DFT results

At the DFT-PBE level, a two-dimensional structure of ordered SnS0.5Se0.5 shows an electron affinity of 3.29 eV. According to DFT (r2SCAN), a two-dimensional structure of ordered W0.5Mo0.5Se2 has an electron affinity of 5.27 eV.